PBEsol gives ScInS2 in R-3m a Voigt–Reuss–Hill shear modulus of 31.44 GPa, an E_VRH of 79.10 GPa, an elastic stiffness coefficient c11 of 99.70 GPa, an elastic stiffness coefficient c12 of 26.48 GPa and an elastic stiffness coefficient c13 of 31.98 GPa.
PET-OMat-S (machine-learned potential) predicts that CsTlIn2Cl4 in P2/m has a Voigt–Reuss–Hill shear modulus of 6.17 GPa, an E_VRH of 16.51 GPa, a Poisson's ratio (Hill) of 0.338, a longitudinal acoustic velocity (polycrystalline average) of 2.506 km/s, a shear sound speed (polycrystalline) of 1.238 km/s and a Debye temperature derived from elastic moduli of 124.7 K.
SevenNet-0 (machine-learned potential) gives TiFe2Ge in Fm-3m (on the lattice of HfFe2Ge) a Voigt–Reuss–Hill shear modulus of 21.47 GPa, an E_VRH of 59.81 GPa, an elastic stiffness coefficient c11 of 101.4 GPa, an elastic stiffness coefficient c12 of 88.45 GPa, an elastic stiffness coefficient c44 of 45.05 GPa and a Poisson's ratio (Hill) of 0.393.
PET-OMat-S (machine-learned potential) gives Mn2SiSe4 in I-42m (remark: doubtful: it relaxed to a cell whose proportions differ from the given one's by over 8%) a Voigt–Reuss–Hill shear modulus of 12.68 GPa, an E_VRH of 33.66 GPa, a Poisson's ratio (Hill) of 0.327, a longitudinal acoustic velocity (polycrystalline average) of 3.504 km/s, a shear sound speed (polycrystalline) of 1.776 km/s and a Debye temperature derived from elastic moduli of 198.1 K.
MACE-MPA-0 (machine-learned potential) gives Zr2OsSi2 in C2/m a Voigt–Reuss–Hill shear modulus of 91.83 GPa, an E_VRH of 235.3 GPa, a Poisson's ratio (Hill) of 0.281, a longitudinal acoustic velocity (polycrystalline average) of 6.024 km/s, a shear sound speed (polycrystalline) of 3.324 km/s and a Debye temperature derived from elastic moduli of 427.7 K.
PET-OMAD-S (machine-learned potential) gives Cd2HfZrN4 in Imma (Imma order with 62% unlike pairs) a Voigt–Reuss–Hill shear modulus of 84.97 GPa, an E_VRH of 222.9 GPa, a highest zone-center phonon frequency of the computed cell of 611.8 cm⁻¹, a ΔE relative to the P2/m configuration of 98.40 meV per atom, a Poisson's ratio (Hill) of 0.312 and a longitudinal acoustic velocity (polycrystalline average) of 5.793 km/s.
BEEF-vdW gives Cs2BaZn2Se4 in C2/m a Voigt–Reuss–Hill shear modulus of 10.53 GPa, an E_VRH of 26.40 GPa, a Poisson's ratio (Hill) of 0.254, a longitudinal acoustic velocity (polycrystalline average) of 2.670 km/s and a shear sound speed (polycrystalline) of 1.533 km/s.
MACE-MPA-0 (machine-learned potential) predicts that Lu5FeAg4 in P4/mmm has a Voigt–Reuss–Hill shear modulus of 32.29 GPa, an E_VRH of 83.34 GPa, an elastic stiffness coefficient c11 of 103.7 GPa, an elastic stiffness coefficient c12 of 38.05 GPa, an elastic stiffness coefficient c13 of 51.54 GPa and an elastic stiffness coefficient c33 of 109.5 GPa.